Relaxed structures from a DFT study of these cases:
- MoCl5 adsorbed on a full inhibitor layer of butanethiol (bound by BuSH → C4H9S* + ½ H2; 5.0 per nm²) on Mo(110), with half a layer of O in threefold hollows (2×1)
- the reaction [C4H9S]* + MoCl5 → Cl* + [C4H9S]MoCl4 at a full inhibitor layer of butanethiol (bound by BuSH → C4H9S* + ½ H2; 5.0 per nm²) on Mo(110), with half a layer of O in threefold hollows (2×1)
- the reaction MoCl5 → MoCl4* + Cl* at a full inhibitor layer of butanethiol (bound by BuSH → C4H9S* + ½ H2; 5.0 per nm²) on Mo(110), with half a layer of O in threefold hollows (2×1)
- MoCl5 adsorbed on a full inhibitor layer of butanethiol (bound by BuSH → C4H9S* + ½ H2; 5.0 per nm²), less one molecule per cell, on Mo(110), with half a layer of O in threefold hollows (2×1)
- the reaction MoCl5 → MoCl4* + Cl* at a full inhibitor layer of butanethiol (bound by BuSH → C4H9S* + ½ H2; 5.0 per nm²), less one molecule per cell, on Mo(110), with half a layer of O in threefold hollows (2×1)
- the reaction [C4H9S]* + MoCl5 → Cl* + [C4H9S]MoCl4* at a full inhibitor layer of butanethiol (bound by BuSH → C4H9S* + ½ H2; 5.0 per nm²), less one molecule per cell, on Mo(110), with half a layer of O in threefold hollows (2×1)

They can include metastable forms and reference structures, such as a clean host or a free molecule. Learned potentials proposed many of the starting structures, and made any amorphous part.

A slab (C32Cl5H72Mo105O13S8, net moment 2.4 μB), relaxed in r2SCAN+rVV10 with the first 52 atoms held:
235
Lattice="13.7045 0 0 -5.4097 13.2607 0 0 0 30" pbc="T T F"
Mo 2.164 0.51 6
Mo 9.016 0.51 6
Mo -0.361 1.53 6
Mo 6.492 1.53 6
Mo 3.967 2.55 6
Mo 10.819 2.55 6
Mo 1.443 3.57 6
Mo 8.295 3.57 6
Mo -1.082 4.59 6
Mo 5.77 4.59 6
Mo 3.246 5.61 6
Mo 10.098 5.61 6
Mo 0.721 6.63 6
Mo 7.573 6.63 6
Mo -1.803 7.65 6
Mo 5.049 7.65 6
Mo 2.525 8.671 6
Mo 9.377 8.671 6
Mo 0 9.691 6
Mo 6.852 9.691 6
Mo -2.525 10.711 6
Mo 4.328 10.711 6
Mo 1.803 11.731 6
Mo 8.655 11.731 6
Mo -0.721 12.751 6
Mo 6.131 12.751 6
Mo 0 0 8.223
Mo 6.852 0 8.223
Mo 4.328 1.02 8.223
Mo 11.18 1.02 8.223
Mo 1.803 2.04 8.223
Mo 8.655 2.04 8.223
Mo -0.721 3.06 8.223
Mo 6.131 3.06 8.223
Mo 3.606 4.08 8.223
Mo 10.459 4.08 8.223
Mo 1.082 5.1 8.223
Mo 7.934 5.1 8.223
Mo -1.443 6.12 8.223
Mo 5.41 6.12 8.223
Mo 2.885 7.14 8.223
Mo 9.737 7.14 8.223
Mo 0.361 8.161 8.223
Mo 7.213 8.161 8.223
Mo -2.164 9.181 8.223
Mo 4.688 9.181 8.223
Mo 2.164 10.201 8.223
Mo 9.016 10.201 8.223
Mo -0.361 11.221 8.223
Mo 6.492 11.221 8.223
Mo -2.885 12.241 8.223
Mo 3.967 12.241 8.223
Mo 2.198 0.505 10.42
Mo -0.358 1.534 10.42
Mo 1.471 3.553 10.432
Mo 8.31 3.563 10.418
Mo 5.779 4.58 10.412
Mo 3.278 5.619 10.415
Mo 0.727 6.627 10.421
Mo 5.081 7.649 10.422
Mo 6.882 9.686 10.438
Mo -2.529 10.722 10.449
Mo 4.344 10.709 10.436
Mo 1.813 11.723 10.439
Mo 8.689 11.725 10.425
Mo 9.045 0.506 10.48
Mo 6.494 1.531 10.453
Mo 10.831 2.549 10.469
Mo 3.99 2.555 10.462
Mo -1.056 4.588 10.485
Mo 10.135 5.62 10.489
Mo 7.582 6.615 10.472
Mo -1.807 7.634 10.45
Mo 2.567 8.677 10.483
Mo 9.38 8.667 10.458
Mo 0.019 9.697 10.474
Mo -0.721 12.749 10.455
Mo 6.165 12.751 10.489
Mo 0.171 0.044 12.623
Mo 1.798 2.069 12.606
Mo 3.707 4.098 12.632
Mo 7.885 5.103 12.627
Mo 9.769 7.104 12.648
Mo 2.903 7.198 12.627
Mo 0.413 8.244 12.585
Mo -0.298 11.208 12.64
Mo 6.513 11.295 12.646
Mo 4.013 12.311 12.643
Mo 8.685 2.043 12.651
Mo 6.261 3.059 12.669
Mo -0.686 3.176 12.671
Mo 10.457 4.105 12.727
Mo 1.282 5.172 12.653
Mo 5.39 6.134 12.689
Mo -2.18 9.14 12.709
Mo 4.865 9.22 12.684
Mo 8.995 10.169 12.747
Mo -2.802 12.237 12.743
Mo 1.43 13.231 12.687
Mo 4.299 0.993 12.762
Mo 11.351 1.133 12.804
Mo 7.245 8.23 12.754
Mo 2.355 10.306 12.803
Mo -1.245 6.182 12.861
O 8.429 0.394 13.802
O 5.986 1.446 13.833
O 3.33 2.484 13.802
O 0.994 3.505 13.775
O 9.402 5.47 13.838
O 7.027 6.521 13.81
O 4.472 7.552 13.839
O 1.951 8.559 13.792
O -0.553 9.569 13.784
O 8.122 11.699 13.808
O 5.586 12.644 13.829
O -1.636 4.478 13.893
O -3.082 10.605 13.867
S -2.43 7.521 14.444
S 10.085 2.465 14.537
S 5.172 4.505 14.526
S 13.051 1.321 14.554
Cl 1.109 11.607 14.639
S 0.519 6.259 14.696
S 4.054 10.374 14.681
S 8.385 8.917 14.813
S -1.722 12.982 14.817
H 2.116 1.419 15.485
H 2.814 8.527 15.634
H -3.967 13.041 15.628
H 7.772 3.834 15.698
H 3.112 3.979 15.674
C 2.315 0.403 15.834
H 8.412 1.377 15.832
H 0.458 4.138 15.843
H 6.645 10.275 15.875
H 8.254 11.004 15.909
H 11.4 0.242 15.956
C 4.022 4.502 15.977
C 12.422 0.579 16.129
C 9.096 2.188 16.082
H -1.032 5.04 16.079
C 0.056 5.127 16.074
H 3.8 5.56 16.149
C 3.406 9.331 16.061
C 7.701 10.079 16.068
H 10.018 4.828 16.22
H -0.351 8.53 16.237
H -1.582 9.77 16.189
C -2.361 7.767 16.258
H 5.182 8.161 16.341
H 7.628 12.955 16.304
C 8.394 3.454 16.516
H 10.327 8.051 16.531
H 7.997 6.214 16.623
C -1.327 8.809 16.645
H 2.749 10.008 16.614
H -2.141 6.783 16.679
H 9.813 1.847 16.834
H 4.978 2.819 16.899
C 4.517 8.796 16.939
H 11.996 2.502 17.002
C 9.322 4.55 17.021
C 4.692 3.843 17.166
C 2.645 0.381 17.316
C 12.55 1.59 17.255
H 7.706 3.165 17.32
H 1.698 5.681 17.342
H 5.117 9.617 17.34
H -0.106 1.895 17.354
H 5.62 4.372 17.406
C 0.605 5.704 17.367
Cl 6.302 0.306 17.466
H 3.537 0.985 17.511
C 8.534 5.773 17.469
H 0.327 6.759 17.456
C 7.959 9.534 17.461
H -1.667 11.811 17.471
H 7.393 8.612 17.63
H 9.019 9.268 17.552
H -3.402 11.604 17.579
H 3.266 7.22 17.701
H 1.814 0.876 17.838
H 9.917 4.156 17.854
H 9.18 6.542 17.896
C -2.572 12.249 17.898
H 2.844 3.318 18.138
C 3.93 7.996 18.101
H 0.072 10.668 18.106
H 7.803 5.499 18.237
C -1.241 8.939 18.166
H 0.908 9.132 18.313
H 8.167 11.493 18.304
C 3.781 3.83 18.389
H 5.643 6.697 18.388
H 10.997 0.715 18.46
H 0.413 3.899 18.516
H -2.14 9.442 18.537
C 7.634 10.564 18.539
H 6.567 10.814 18.513
C 12.044 1.014 18.575
H -0.991 4.939 18.585
C 0.106 4.946 18.59
H 3.511 4.86 18.643
H -1.242 7.942 18.623
C 0.012 9.692 18.596
Cl 3.667 11.808 18.635
H 3.299 8.655 18.706
H 12.591 0.094 18.798
C 5.003 7.363 18.973
Mo 7.557 0.102 19.345
H 4.688 2.118 19.362
H 5.643 8.131 19.416
C -2.478 12.286 19.416
H 11.633 2.909 19.549
C 4.438 3.158 19.587
C 12.173 1.98 19.744
H 0.04 9.854 19.675
H -1.665 12.941 19.738
H 4.571 6.783 19.791
H -2.287 11.3 19.842
Cl 8.527 2.092 19.858
H -0.485 2.234 19.934
H 5.366 3.667 19.86
C 0.615 5.545 19.894
H 1.707 5.533 19.932
C 8.034 10.094 19.93
H -3.405 12.665 19.856
H 0.295 6.585 19.999
H 9.11 9.912 19.982
H 7.529 9.163 20.195
H 3.783 3.162 20.46
H 11.761 1.545 20.655
H 7.785 10.837 20.69
H 0.244 4.992 20.759
Cl 0.945 12.925 21.224

A slab (C32H72Mo104O13S8), relaxed in r2SCAN+rVV10 with the first 52 atoms held:
229
Lattice="13.7045 0 0 -5.4097 13.2607 0 0 0 27.5" pbc="T T F"
Mo 2.164 0.51 6
Mo 9.016 0.51 6
Mo -0.361 1.53 6
Mo 6.492 1.53 6
Mo 3.967 2.55 6
Mo 10.819 2.55 6
Mo 1.443 3.57 6
Mo 8.295 3.57 6
Mo -1.082 4.59 6
Mo 5.77 4.59 6
Mo 3.246 5.61 6
Mo 10.098 5.61 6
Mo 0.721 6.63 6
Mo 7.573 6.63 6
Mo -1.803 7.65 6
Mo 5.049 7.65 6
Mo 2.525 8.671 6
Mo 9.377 8.671 6
Mo 0 9.691 6
Mo 6.852 9.691 6
Mo -2.525 10.711 6
Mo 4.328 10.711 6
Mo 1.803 11.731 6
Mo 8.655 11.731 6
Mo -0.721 12.751 6
Mo 6.131 12.751 6
Mo 0 0 8.223
Mo 6.852 0 8.223
Mo 4.328 1.02 8.223
Mo 11.18 1.02 8.223
Mo 1.803 2.04 8.223
Mo 8.655 2.04 8.223
Mo -0.721 3.06 8.223
Mo 6.131 3.06 8.223
Mo 3.606 4.08 8.223
Mo 10.459 4.08 8.223
Mo 1.082 5.1 8.223
Mo 7.934 5.1 8.223
Mo -1.443 6.12 8.223
Mo 5.41 6.12 8.223
Mo 2.885 7.14 8.223
Mo 9.737 7.14 8.223
Mo 0.361 8.161 8.223
Mo 7.213 8.161 8.223
Mo -2.164 9.181 8.223
Mo 4.688 9.181 8.223
Mo 2.164 10.201 8.223
Mo 9.016 10.201 8.223
Mo -0.361 11.221 8.223
Mo 6.492 11.221 8.223
Mo -2.885 12.241 8.223
Mo 3.967 12.241 8.223
Mo 2.196 0.505 10.416
Mo -0.357 1.53 10.424
Mo 1.471 3.552 10.431
Mo 8.316 3.565 10.423
Mo 5.78 4.581 10.417
Mo 3.276 5.617 10.421
Mo 0.727 6.627 10.42
Mo 5.077 7.653 10.439
Mo 6.873 9.687 10.44
Mo 4.348 10.71 10.44
Mo 1.822 11.73 10.408
Mo 8.685 11.723 10.423
Mo -0.718 12.748 10.431
Mo 9.055 0.509 10.486
Mo 6.502 1.523 10.465
Mo 10.831 2.545 10.471
Mo 3.986 2.557 10.457
Mo -1.058 4.585 10.487
Mo 10.14 5.62 10.498
Mo 7.585 6.62 10.478
Mo -1.81 7.639 10.459
Mo 2.562 8.68 10.479
Mo 9.387 8.668 10.468
Mo 0.007 9.698 10.472
Mo -2.532 10.722 10.462
Mo 6.165 12.748 10.496
Mo 0.181 0.021 12.63
Mo 6.824 -0.001 12.636
Mo 1.799 2.053 12.607
Mo 3.707 4.077 12.636
Mo 7.892 5.112 12.631
Mo 1.279 5.164 12.648
Mo 2.903 7.173 12.635
Mo 0.395 8.237 12.588
Mo -0.204 11.248 12.625
Mo 4.321 1.003 12.728
Mo 8.7 2.058 12.662
Mo 6.261 3.084 12.673
Mo -0.691 3.171 12.66
Mo 10.453 4.099 12.732
Mo 5.387 6.124 12.697
Mo 9.79 7.118 12.66
Mo -2.154 9.185 12.733
Mo 4.86 9.244 12.707
Mo 2.281 10.271 12.705
Mo 6.498 11.301 12.65
Mo -2.783 12.221 12.698
Mo 3.966 12.3 12.667
Mo 11.345 1.117 12.815
Mo 7.217 8.233 12.754
Mo 8.984 10.175 12.754
Mo -1.242 6.186 12.866
O 8.37 0.376 13.821
O 6.004 1.438 13.815
O 3.329 2.443 13.815
O 0.989 3.492 13.767
O 9.412 5.482 13.844
O 7.02 6.518 13.815
O 4.463 7.558 13.845
O 1.955 8.574 13.76
O -0.467 9.649 13.802
O 8.101 11.686 13.826
O 5.565 12.637 13.839
O -1.638 4.471 13.891
O -3.1 10.631 13.87
S -2.411 7.538 14.445
S 5.159 4.497 14.543
S 13.085 1.294 14.574
S 10.088 2.444 14.565
S 3.85 10.466 14.642
S 0.534 6.237 14.717
S -1.498 12.834 14.709
S 8.387 8.895 14.799
H 2.222 1.103 15.426
H -3.73 12.678 15.595
H 3.088 3.932 15.655
H 2.51 8.774 15.719
C 2.502 0.112 15.788
H 7.675 3.649 15.76
H 0.464 4.085 15.806
H 6.606 10.211 15.843
H 11.464 0.11 15.921
H 8.475 1.262 15.857
H 8.202 10.961 15.923
C 3.997 4.44 15.982
C 12.471 0.48 16.116
C 9.12 2.104 16.11
H -1.026 4.979 16.056
C 0.061 5.067 16.064
C 3.202 9.522 16.1
C 7.661 10.025 16.056
H 9.879 4.784 16.167
H 3.776 5.49 16.2
H 4.923 8.254 16.227
C -2.429 7.631 16.267
H -1.613 9.614 16.348
H 7.711 12.878 16.277
H -0.409 8.35 16.365
H 10.255 7.915 16.524
C 8.352 3.329 16.559
H 7.826 6.09 16.552
H -2.24 6.617 16.627
H 2.649 10.26 16.689
H 4.946 2.721 16.837
C -1.393 8.625 16.759
H 9.858 1.797 16.855
C 4.326 8.886 16.895
H 12.005 2.385 17.004
C 9.224 4.499 16.997
C 4.655 3.731 17.149
C 2.846 0.149 17.264
C 12.541 1.465 17.27
H 4.993 9.656 17.295
H 3.743 0.758 17.423
H -0.122 1.764 17.433
H 7.713 3.018 17.397
H 5.579 4.252 17.421
C 0.594 5.594 17.384
H 1.688 5.569 17.373
C 8.381 5.697 17.411
C 7.899 9.46 17.444
H 0.316 6.645 17.508
H 8.951 9.161 17.531
H -1.509 11.557 17.458
H 3.052 7.325 17.64
H 7.309 8.551 17.599
H -3.243 11.41 17.644
H 2.024 0.674 17.773
H 9.868 4.179 17.827
H 8.995 6.506 17.811
C -2.383 12.042 17.902
C 3.774 8.044 18.043
H 2.817 3.122 18.087
H 5.434 6.653 18.128
H 7.661 5.421 18.189
C -1.359 8.658 18.287
H 8.164 11.399 18.312
H 10.945 0.519 18.361
C 3.732 3.662 18.36
H 0.02 10.332 18.436
H 0.393 3.754 18.477
H 0.788 8.751 18.511
C 7.609 10.481 18.539
H 6.549 10.758 18.523
C 11.963 0.876 18.555
H 3.421 4.677 18.629
H -1.018 4.784 18.55
C 0.078 4.798 18.576
H -1.423 7.633 18.674
H 3.213 8.685 18.732
H -2.25 9.175 18.659
C 4.871 7.308 18.799
C -0.094 9.317 18.821
H 7.13 13.252 18.838
H 5.58 8.012 19.241
H 4.717 1.981 19.312
C -2.233 12.132 19.414
H 11.372 2.761 19.454
C 4.397 2.997 19.557
H 4.465 6.695 19.608
C 11.95 1.869 19.71
H -1.363 12.735 19.685
H 5.283 3.556 19.867
C 0.559 5.362 19.906
H -0.095 9.368 19.912
C 8.006 9.981 19.921
H -2.11 11.15 19.873
H -3.112 12.603 19.863
H -0.743 2.195 19.959
H 1.65 5.354 19.964
H 0.232 6.397 20.033
H 9.078 9.768 19.959
H 7.479 9.059 20.176
H 3.721 2.937 20.412
H 11.509 1.429 20.606
H 0.175 4.784 20.749
H 7.786 10.719 20.695

A slab (C32Cl5H72Mo105O13S8, net moment 2.4 μB), relaxed in r2SCAN+rVV10 with the first 52 atoms held:
235
Lattice="13.7045 0 0 -5.4097 13.2607 0 0 0 30" pbc="T T F"
Mo 2.164 0.51 6
Mo 9.016 0.51 6
Mo -0.361 1.53 6
Mo 6.492 1.53 6
Mo 3.967 2.55 6
Mo 10.819 2.55 6
Mo 1.443 3.57 6
Mo 8.295 3.57 6
Mo -1.082 4.59 6
Mo 5.77 4.59 6
Mo 3.246 5.61 6
Mo 10.098 5.61 6
Mo 0.721 6.63 6
Mo 7.573 6.63 6
Mo -1.803 7.65 6
Mo 5.049 7.65 6
Mo 2.525 8.671 6
Mo 9.377 8.671 6
Mo 0 9.691 6
Mo 6.852 9.691 6
Mo -2.525 10.711 6
Mo 4.328 10.711 6
Mo 1.803 11.731 6
Mo 8.655 11.731 6
Mo -0.721 12.751 6
Mo 6.131 12.751 6
Mo 0 0 8.223
Mo 6.852 0 8.223
Mo 4.328 1.02 8.223
Mo 11.18 1.02 8.223
Mo 1.803 2.04 8.223
Mo 8.655 2.04 8.223
Mo -0.721 3.06 8.223
Mo 6.131 3.06 8.223
Mo 3.606 4.08 8.223
Mo 10.459 4.08 8.223
Mo 1.082 5.1 8.223
Mo 7.934 5.1 8.223
Mo -1.443 6.12 8.223
Mo 5.41 6.12 8.223
Mo 2.885 7.14 8.223
Mo 9.737 7.14 8.223
Mo 0.361 8.161 8.223
Mo 7.213 8.161 8.223
Mo -2.164 9.181 8.223
Mo 4.688 9.181 8.223
Mo 2.164 10.201 8.223
Mo 9.016 10.201 8.223
Mo -0.361 11.221 8.223
Mo 6.492 11.221 8.223
Mo -2.885 12.241 8.223
Mo 3.967 12.241 8.223
Mo 2.199 0.497 10.428
Mo -0.349 1.532 10.421
Mo 1.472 3.551 10.434
Mo 8.32 3.57 10.413
Mo 5.77 4.586 10.41
Mo 3.279 5.624 10.418
Mo 0.727 6.625 10.43
Mo -1.8 7.629 10.448
Mo 5.078 7.656 10.41
Mo 6.886 9.693 10.43
Mo 4.338 10.718 10.432
Mo 1.811 11.732 10.435
Mo 8.691 11.725 10.434
Mo 9.033 0.521 10.471
Mo 6.494 1.544 10.456
Mo 3.983 2.552 10.463
Mo 10.831 2.554 10.46
Mo -1.056 4.589 10.489
Mo 10.135 5.619 10.477
Mo 7.576 6.614 10.462
Mo 2.562 8.675 10.485
Mo 9.378 8.664 10.452
Mo 0.018 9.688 10.475
Mo -2.53 10.7 10.472
Mo -0.727 12.747 10.463
Mo 6.162 12.758 10.498
Mo 0.181 0.043 12.641
Mo 1.809 2.08 12.607
Mo 6.271 3.054 12.617
Mo 7.892 5.091 12.619
Mo 2.904 7.208 12.642
Mo 0.39 8.23 12.625
Mo 4.891 9.188 12.644
Mo -0.308 11.209 12.614
Mo 6.52 11.27 12.645
Mo 11.333 1.094 12.735
Mo 8.723 2.032 12.672
Mo -0.692 3.16 12.677
Mo 3.701 4.124 12.658
Mo 10.449 4.08 12.742
Mo 1.286 5.164 12.659
Mo 5.398 6.138 12.695
Mo 9.814 7.093 12.65
Mo 7.291 8.193 12.732
Mo -2.199 9.146 12.703
Mo 8.987 10.203 12.745
Mo 2.308 10.278 12.744
Mo 4.008 12.285 12.671
Mo 1.443 13.248 12.679
Mo 4.302 0.985 12.787
Mo -1.281 6.165 12.841
Mo -2.821 12.288 12.792
O 8.443 0.402 13.82
O 5.988 1.471 13.82
O 3.352 2.51 13.793
O 0.983 3.498 13.785
O 9.399 5.463 13.835
O 7.042 6.519 13.809
O 1.962 8.577 13.811
O -0.587 9.58 13.773
O -3.057 10.609 13.846
O 8.093 11.691 13.835
O 5.609 12.675 13.799
O -1.636 4.468 13.892
O 4.49 7.566 13.852
S 13.009 1.309 14.536
S 4.003 10.475 14.496
S 5.128 4.586 14.556
S -2.482 7.422 14.564
Cl 1.076 11.654 14.562
S 9.975 2.609 14.668
S 0.5 6.293 14.659
S 8.401 8.896 14.761
S -1.876 13.098 14.977
H 2.15 1.805 15.379
H 7.663 2.5 15.42
H 3.417 5.924 15.567
H 6.186 9.142 15.694
C 8.569 2.952 15.832
H 8.463 4.04 15.832
H 7.125 10.651 15.786
H 11.402 0.142 15.906
H 0.388 4.21 15.857
C 7.159 9.57 15.942
C 2.453 0.952 15.981
C 4.091 5.165 15.971
H 9.393 6.797 15.977
H 2.354 9.536 15.987
C 12.419 0.489 16.086
H -1.061 5.177 16.101
C 0.026 5.216 16.08
H 10.746 5.66 16.119
C 10.472 6.718 16.117
C 3.394 9.832 16.119
H 7.667 12.885 16.213
H 1.582 0.359 16.255
H 3.506 4.301 16.298
H 3.996 8.938 16.307
H 5.631 6.498 16.639
H 4.152 1.908 16.893
Cl -0.286 9.81 16.867
H 3.031 11.81 16.859
H 11.905 2.354 17.008
H 8.873 1.28 17.126
C 4.98 5.725 17.067
H -2.927 8.566 17.143
C 3.218 1.427 17.2
C 12.516 1.473 17.234
C 8.865 2.372 17.204
C 3.588 10.917 17.16
H 4.645 11.201 17.201
H -0.16 1.831 17.329
C -2.73 7.502 17.306
Mo -1.126 11.878 17.322
Cl 0.794 13.237 17.308
H 5.638 4.935 17.445
H 1.69 5.665 17.36
C 0.606 5.801 17.355
H 0.439 6.883 17.385
H -1.644 7.412 17.382
C 7.601 9.206 17.35
Cl -3.434 11.391 17.416
H 9.861 2.682 17.538
H 7.468 8.128 17.505
H 8.669 9.408 17.452
H 2.038 3.188 17.561
H 6.826 2.736 17.803
H 3.539 7.131 17.831
H 3.526 0.59 17.862
H 8.08 4.97 17.921
C 2.42 2.331 18.129
C 7.828 2.824 18.236
C 4.158 6.311 18.213
H 6.882 11.053 18.166
H 11.051 0.433 18.417
H 5.797 9.703 18.428
C 6.854 9.988 18.424
C 12.06 0.841 18.546
H 1.547 1.784 18.497
H 2.035 10.288 18.507
C 3.111 10.478 18.542
H 0.17 4.083 18.585
C -0.002 5.164 18.601
H -1.089 5.296 18.572
H 3.462 5.551 18.58
C 10.339 7.072 18.624
H 9.249 7.159 18.554
C 8.079 4.239 18.736
H 10.546 6.013 18.809
H 3.591 9.528 18.813
H 7.301 13.252 18.781
H 4.148 3.344 18.967
H 5.778 7.505 19.018
H 7.845 2.128 19.08
H 9.048 4.305 19.235
C 3.267 2.793 19.308
H 2.93 12.477 19.338
C 5.021 6.799 19.366
H 11.437 2.695 19.487
H 7.319 4.551 19.454
H -3.035 8.982 19.592
C 3.416 11.533 19.596
Cl -0.967 11.636 19.631
C 12.071 1.831 19.704
H 4.493 11.711 19.673
H 5.54 5.967 19.846
C -2.847 7.922 19.777
C 7.46 9.788 19.806
H 8.484 10.165 19.832
H 3.62 1.934 19.884
H -0.624 2.204 19.894
C 0.556 5.766 19.884
H 0.4 6.847 19.906
H -1.767 7.806 19.891
H 2.699 3.439 19.979
H 1.632 5.591 19.967
H 4.421 7.302 20.127
H 7.489 8.729 20.077
H 11.708 1.37 20.623
H 6.884 10.311 20.572
H 3.051 11.23 20.579
H 10.386 7.65 20.722
H 0.079 5.339 20.768

A slab (C28ClH63Mo104O13S7), relaxed in r2SCAN+rVV10 with the first 52 atoms held:
216
Lattice="13.7045 0 0 -5.4097 13.2607 0 0 0 30" pbc="T T F"
Mo 2.164 0.51 6
Mo 9.016 0.51 6
Mo -0.361 1.53 6
Mo 6.492 1.53 6
Mo 3.967 2.55 6
Mo 10.819 2.55 6
Mo 1.443 3.57 6
Mo 8.295 3.57 6
Mo -1.082 4.59 6
Mo 5.77 4.59 6
Mo 3.246 5.61 6
Mo 10.098 5.61 6
Mo 0.721 6.63 6
Mo 7.573 6.63 6
Mo -1.803 7.65 6
Mo 5.049 7.65 6
Mo 2.525 8.671 6
Mo 9.377 8.671 6
Mo 0 9.691 6
Mo 6.852 9.691 6
Mo -2.525 10.711 6
Mo 4.328 10.711 6
Mo 1.803 11.731 6
Mo 8.655 11.731 6
Mo -0.721 12.751 6
Mo 6.131 12.751 6
Mo 0 0 8.223
Mo 6.852 0 8.223
Mo 4.328 1.02 8.223
Mo 11.18 1.02 8.223
Mo 1.803 2.04 8.223
Mo 8.655 2.04 8.223
Mo -0.721 3.06 8.223
Mo 6.131 3.06 8.223
Mo 3.606 4.08 8.223
Mo 10.459 4.08 8.223
Mo 1.082 5.1 8.223
Mo 7.934 5.1 8.223
Mo -1.443 6.12 8.223
Mo 5.41 6.12 8.223
Mo 2.885 7.14 8.223
Mo 9.737 7.14 8.223
Mo 0.361 8.161 8.223
Mo 7.213 8.161 8.223
Mo -2.164 9.181 8.223
Mo 4.688 9.181 8.223
Mo 2.164 10.201 8.223
Mo 9.016 10.201 8.223
Mo -0.361 11.221 8.223
Mo 6.492 11.221 8.223
Mo -2.885 12.241 8.223
Mo 3.967 12.241 8.223
Mo 2.18 0.496 10.393
Mo -0.353 1.537 10.422
Mo 1.466 3.542 10.438
Mo 8.328 3.571 10.415
Mo 5.767 4.583 10.422
Mo 3.279 5.611 10.435
Mo 0.726 6.619 10.421
Mo 5.078 7.655 10.428
Mo 6.883 9.695 10.444
Mo 4.347 10.716 10.431
Mo 1.804 11.736 10.442
Mo 8.672 11.727 10.428
Mo -0.693 12.74 10.425
Mo 9.026 0.518 10.474
Mo 6.51 1.543 10.46
Mo 3.976 2.533 10.475
Mo 10.826 2.556 10.467
Mo -1.064 4.596 10.491
Mo 10.139 5.627 10.478
Mo 7.577 6.618 10.467
Mo -1.809 7.646 10.457
Mo 2.56 8.678 10.481
Mo 9.38 8.674 10.464
Mo 0.007 9.682 10.474
Mo -2.515 10.709 10.477
Mo 6.157 12.759 10.497
Mo 0.174 0.033 12.636
Mo 4.294 1.035 12.647
Mo 1.79 2.035 12.63
Mo 6.279 3.071 12.607
Mo 7.896 5.111 12.615
Mo 1.279 5.162 12.647
Mo 2.905 7.178 12.65
Mo 0.369 8.227 12.609
Mo 6.51 11.278 12.646
Mo -2.768 12.255 12.592
Mo 11.324 1.071 12.721
Mo 8.715 2.041 12.696
Mo -0.694 3.155 12.684
Mo 3.67 4.095 12.713
Mo 5.39 6.109 12.719
Mo 9.834 7.117 12.651
Mo -2.172 9.176 12.729
Mo 4.885 9.191 12.674
Mo 2.279 10.235 12.654
Mo -0.284 11.26 12.707
Mo 3.961 12.271 12.679
Mo 1.405 13.228 12.715
Mo 10.444 4.071 12.752
Mo -1.283 6.171 12.85
Mo 7.28 8.207 12.757
Mo 8.987 10.218 12.776
O 8.414 0.397 13.835
O 5.902 1.485 13.792
O 3.356 2.372 13.82
O 0.999 3.497 13.778
O 9.404 5.485 13.823
O 7.038 6.518 13.824
O 1.952 8.581 13.77
O -0.533 9.582 13.817
O -3.015 10.746 13.828
O 8.091 11.704 13.843
O 5.579 12.663 13.804
O -1.635 4.473 13.899
O 4.476 7.558 13.865
S 13.01 1.324 14.535
S 3.872 10.496 14.493
S 5.076 4.587 14.594
S -2.471 7.445 14.594
S 9.933 2.653 14.694
S 0.523 6.291 14.662
S 8.364 8.946 14.814
Cl 0.681 11.991 14.851
H 7.976 3.877 15.441
H 6.834 10.704 15.493
H 3.42 5.965 15.672
H 7.555 1.395 15.798
H 11.393 0.158 15.886
C 8.684 3.211 15.941
H 0.581 4.228 15.891
H 9.367 6.648 15.867
H 2.144 9.595 15.916
C 7.145 9.753 15.93
H 10.79 5.613 16.046
H 6.275 9.092 15.985
C 12.373 0.583 16.106
H -0.965 5.048 16.088
C 0.114 5.197 16.085
C 4.181 5.281 16.052
C 10.438 6.647 16.065
C 3.178 9.891 16.092
H 3.767 9 16.329
H 7.661 13.035 16.337
H 5.629 6.814 16.399
H 3.695 4.432 16.542
C 7.988 2.02 16.581
H 9.257 3.798 16.665
H 11.739 2.5 16.812
H 2.708 11.844 16.834
H 6.132 3.011 16.99
C 5.184 5.98 16.953
H 8.73 1.403 17.104
C 3.325 10.989 17.128
H 4.36 11.344 17.141
C 12.318 1.648 17.187
H 6.005 5.293 17.186
H 8.677 10.575 17.189
H -3.205 8.424 17.258
C 7.778 9.956 17.297
H -0.38 2.024 17.398
C 0.609 5.854 17.363
H 1.703 5.894 17.362
H 0.27 6.896 17.397
C -2.932 7.367 17.351
C 6.883 2.441 17.549
H -1.855 7.336 17.545
H 8.115 8.99 17.692
H 6.373 1.536 17.896
H 6.522 11.588 17.903
H 3.783 7.216 18.031
H 10.721 0.642 18.217
C 4.562 6.477 18.253
H 8.938 6.775 18.304
H 5.893 10.015 18.333
C 6.815 10.605 18.284
H 7.831 4.187 18.449
C 11.671 1.128 18.469
C 10.013 6.741 18.52
H 1.889 10.186 18.518
C 2.932 10.521 18.525
H 0.483 4.086 18.583
H -0.971 5.062 18.587
C 0.124 5.121 18.608
H 10.273 5.678 18.595
C 7.373 3.241 18.749
H 6.158 7.878 18.679
H 4.056 5.644 18.756
H 3.535 9.647 18.8
H 12.303 0.354 18.916
H 10.774 3.011 19.057
C 5.608 7.079 19.182
H 8.122 2.679 19.313
H 2.516 12.498 19.311
H 6.553 3.479 19.431
C 11.423 2.239 19.481
H 6.337 6.323 19.487
C 3.124 11.624 19.558
H 4.168 11.946 19.591
C 7.409 10.742 19.678
H 8.334 11.324 19.655
H 12.358 2.72 19.776
C 10.3 7.439 19.841
H 10.037 8.498 19.785
C 0.582 5.8 19.891
H 1.673 5.836 19.946
H 0.218 6.83 19.936
H -2.343 7.376 20.094
H 5.159 7.498 20.085
H 7.647 9.76 20.096
H 10.941 1.857 20.384
H 6.718 11.237 20.363
H 2.844 11.292 20.56
H 9.734 6.994 20.661
H 0.218 5.277 20.778
